formula; system; theory; zero-point correction to Ea from the adsorbed state [eV]; zero-point vibrational energy (ZPVE) correction to the TS energy, relative to the separated reactants [eV]; change in the pre-reaction adsorption energy on including ZPE [eV]; change in zero-point energy from the separated reactants to the product [eV]
otherwise Br-covered Si(001)-2×1; reaction PH3(g) → PH2* + H* (dissociative adsorption) at the two atoms of one dimer (bare Si and bare Si), 2.36 nm² cell; r²SCAN+rVV10; -0.10; 0.01; 0.11; 0.06